First-principles data

Task: estimate the r2SCAN+rVV10 result for Ti substituting for V (next to 8 V) in V7Co (Im-3m) (1 in 28).
Answer: ΔE_sub 0.55 eV

Task: estimate the DFT (r2SCAN) result for a Cl dopant on a Se site in Y2PdSe (R-3m) (sublattice concentration 1/7).
Answer: ΔE_sub 0.41 eV

Task: estimate the DFT-PBEsol result for the NbV2Ga2 (001) surface (C2/m) (4.8 Å thick).
Answer: surface energy 2.59 J m-2

Q: What does DFT-PBEsol give for VW2GeSi5 (I4mm)?
A: The volume is 13.3 A^3/atom.

Q: What does DFT (r2SCAN) give for an Au dopant on a Ca site in orthorhombic CaGe2O5 (sublattice concentration 1/4)?
A: The computed largest energy gap near the Fermi level is 0.977 eV and the computed E_LUMO − E_HOMO is 0.977 eV.

Task: estimate the DFT-PBEsol result for the columbium (10-10) surface (P6_3/mmc) (4.7 Å thick).
Answer: electron work function 3.96 eV
Measurements on Nb (bcc, Im-3m) find a work function of 4.3 eV (polycrystal, mean of published values).

Task: estimate the DFT-PBEsol result for the MnNiSe3 (10-11) surface (R-3) (10.1 Å thick).
Answer: computed E_g 0.00 eV

Task: estimate the hybrid DFT (HSE06) result for YCuO2 (C2/m).
Answer: computed E_g 3.98 eV
In experiments on YCuO2 (phase not stated), the optical gap is 3.5 eV.

Q: What does DFT-PBEsol give for Pd2PtB2 (C2)?
A: The ΔE_f is -0.22 eV/atom.

Task: estimate the DFT-PBEsol result for a (010)-oriented film of Pb3Sn2Se5 (~9 Å slab cut parallel to {100} of the cubic parent structure, with Mg occupying the outermost Sn sites).
Answer: conduction band minimum below the vacuum level 4.04 eV

Task: estimate the DFT-PBEsol result for a Br dopant on a Te site in Sc7Te (Cmcm) (sublattice concentration 1/4) (remark: doubtful: it relaxed to a cell whose proportions differ from the given one's by over 8%).
Answer: density of states N(E) averaged over approximately E_F ± 0.4 eV 1.297 states/eV per atom

Q: What does HISS give for the SrCd2Ge2 (100) surface (I4/mmm) (6.7 Å thick)?
A: The density of states N(E) averaged over approximately E_F ± 0.2 eV is 0.350 states/eV per atom.

Task: estimate the SCAN+rVV10 result for P substituting for Se in Ta2Se (P4/nmm) (1 in 8).
Answer: density of states N(E) averaged over approximately E_F ± 0.4 eV 0.493 states/eV per atom

Q: What does SevenNet-l3i5 (machine-learned potential) give for Y5SbBi4 (Immm) (remark: without LO-TO splitting)?
A: The highest phonon wavenumber at q = 0 (without LO–TO splitting) is 149 cm^-1.

Q: What does DFT (r2SCAN) give for the BaPtZnIn (11-20) surface (R3m) (4.5 Å thick)?
A: The surface energy is 0.72 J m-2.

Task: estimate the PET-OMat-S (machine-learned potential) result for the MgSc4Ag (110) surface (P4/mmm) (9.2 Å thick).
Answer: surface energy 0.96 J m-2

Task: estimate the DFT (r2SCAN) result for Mg2BiSbN4 (Pmn2_1).
Answer: volume 15.1 A^3/atom

Q: What does PET-OMAD-S (machine-learned potential) give for a neutral vacancy on the Au sublattice (next to 8 Au and 4 Cu) in Au4Cu (I4/mmm) (gold-rich, 25 atoms/cell)?
A: The E_form is 0.95 eV.

Q: What does DFT (LDA) give for a neutral vacancy on the As sublattice (next to 3 Ga and 1 In) in In6GaAs2Sb5 (Cm) (42-atom supercell, referenced to the pure elements) (remark: doubtful: it includes the strain energy of another functional's geometry)?
A: The E_form is 2.10 eV.

Task: estimate the hybrid DFT (HSE06) result for the (100) surface of AuIn8 (I4/mmm) (9.8 Å film) (remark: doubtful: it includes the strain energy of another functional's geometry).
Answer: surface energy 0.35 J m-2

Task: estimate the r2SCANh result for wurtzite beryllium monoxide (P6_3mc).
Answer: computed largest energy gap near the Fermi level 9.537 eV and computed E_LUMO − E_HOMO 9.537 eV
Experimentally, it has a band gap of 10.6 eV.

Task: estimate the r2SCAN+D3(BJ)-ATM result for a N dopant on a C site (site 5 of 6) in Ta2TiSi3C6 (P3m1) (sublattice concentration 1/18).
Answer: ΔE_sub -1.73 eV

Q: What does DFT (r2SCAN) give for the In2GaAlTe4 (100) surface (I-42m) (4.1 Å thick)?
A: The surface energy is 0.22 J m-2.

Task: estimate the MS0 result for Al substituting for Ta in Ba3SrTa2O9 (P-3m1) (1 in 4).
Answer: total spin moment m_s of the cell 2 μB and max. atomic spin moment m_s 0.546 μB